{"compound": "BaBi3", "space_group": "Pm-3m", "method": "r²SCAN", "cell length a [Å]": 5.149, "crystallographic density D_x [g/cm³]": 9.299, "mean distance to the closest neighbouring atom [Å]": 3.641, "minimum interatomic distance [Å]": 3.641}
{"compound": "Mn2Co21B6", "space_group": "Fm-3m", "system": "carbon incorporated on the boron sublattice (CB), 1 of 6 replaced", "method": "r²SCAN", "cell length a [Å]": 10.40, "average nearest-neighbor distance at the 8-coordinate dopant site [Å]": 2.039, "ΔV_atom/V_atom [%]": -0.204}
{"compound": "In2GaP3", "space_group": "Pmn21", "method": "r²SCAN", "cell length a [Å]": 4.063, "cell length b [Å]": 12.26, "c-axis lattice parameter [Å]": 5.736}
{"compound": "2H-cuprous aluminate", "system": "phosphorus incorporated on the aluminum sublattice (PAl), 1 of 8 replaced", "method": "r²SCAN", "cell length a [Å]": 2.887, "c-axis lattice parameter [Å]": 11.36, "average nearest-neighbor distance at the 6-coordinate dopant site [Å]": 2.052, "ΔV_atom/V_atom [%]": 3.474}
{"compound": "HfZrMoN3", "space_group": "P-6m2", "method": "r²SCAN", "cell length a [Å]": 3.050, "c-axis lattice parameter [Å]": 16.65}
{"compound": "diamond cubic silicon", "space_group": "Fd-3m", "system": "substitutional lead atom (PbSi), 1 of 54 replaced", "method": "r²SCAN", "cell length a [Å]": 5.470, "average nearest-neighbor distance at the 4-coordinate dopant site [Å]": 2.562, "ΔV_atom/V_atom [%]": 1.365}
{"compound": "SrLa5Au6", "space_group": "C2/m", "system": "platinum incorporated on the gold sublattice (PtAu) (next to 6 Au, 6 La and 2 Sr), 1 of 18 replaced", "method": "r²SCAN", "cell length a [Å]": 5.343, "cell length b [Å]": 16.04, "c-axis lattice parameter [Å]": 7.514, "average nearest-neighbor distance at the 14-coordinate dopant site [Å]": 3.496, "ΔV_atom/V_atom [%]": -0.501}
{"compound": "Hf4C2AsSe", "space_group": "P-6m2", "method": "r²SCAN", "cell length a [Å]": 3.432, "c-axis lattice parameter [Å]": 12.41, "crystallographic density D_x [g/cm³]": 11.70, "mean distance to the closest neighbouring atom [Å]": 2.422, "minimum interatomic distance [Å]": 2.305}
{"compound": "Ag9AuSn4", "space_group": "P1", "system": "far configuration", "method": "r²SCAN", "cell length a [Å]": 7.270, "cell length b [Å]": 9.282, "c-axis lattice parameter [Å]": 9.305, "shortest Au–Au distance [Å]": 5.027}
{"compound": "Pt2CuAl3", "space_group": "P-4m2", "method": "r²SCAN", "cell length a [Å]": 4.155, "c-axis lattice parameter [Å]": 11.65}
{"compound": "HfSn4Se10", "space_group": "P-3m1", "system": "bismuth incorporated on the tin sublattice (BiSn) (site 1 of 2), 8.33% Bi substitution", "method": "r²SCAN+D3(BJ)", "cell length a [Å]": 3.820, "c-axis lattice parameter [Å]": 31.17, "average nearest-neighbor distance at the 6-coordinate dopant site [Å]": 2.839, "ΔV_atom/V_atom [%]": 0.731}
{"compound": "Bi2Si3O9", "space_group": "P63/m", "method": "r²SCAN", "cell length a [Å]": 6.836, "c-axis lattice parameter [Å]": 9.519}